compound	symmetry	system	method	remark	result
cubic Ge<sub>2</sub>Si	#225	-	MACE-MPA-0 (machine-learned potential)	-	average volume per atom 19.5 A^3/atom
orthorhombic Pd<sub>4</sub>Pt<sub>2</sub>Ge<sub>3</sub>	#38	-	r2SCAN	doubtful: the cell and its end members may not have kept one structure	ΔE<sub>mix</sub> vs. P-62m Pt<sub>2</sub>Ge and P-62m Pd<sub>2</sub>Ge -41.46 meV atom⁻¹
orthorhombic BaAuSi	#51	-	PBEsol	-	heat of formation -0.59 eV atom⁻¹
Nb2W3Co4	P-3m1	-	r2SCAN	-	average volume per atom 14.4 A^3/atom
triclinic MgCdAg<sub>2</sub>Sc<sub>2</sub>Te<sub>6</sub>	#1	-	MS0	doubtful	electron band mass 0.93 mₑ
monoclinic HgTlGaSnBr<sub>4</sub>	#8	-	PBEsol	doubtful	directionally averaged hole effective mass (harmonic mean) 0.510 mₑ
cubic TaMn<sub>4</sub>Ru	#216	(111) biaxial strain, ε = -1%	r2SCAN	-	softest optical mode frequency at q = 0 (negative if unstable) 109.9 cm-1
Be2Al2Si2P5N	P1	-	PBEsol	doubtful: differences from other cells or methods may come from unequal k-meshes, smearings or other settings	mean clamped-ion dielectric constant 9.999